First-principles data

[WC] tantalum disulfide, atomically thin sheet, +2% in-plane biaxial strain: work function = 5.09 eV
[DFT-r2SCAN] In2Te2S, atomically thin sheet: work function = 5.42 eV
[DFT-PBEsol] CoSb2S4, sheet: work function = 4.79 eV
[RPBE] NbWS4, sheet: work function = 5.79 eV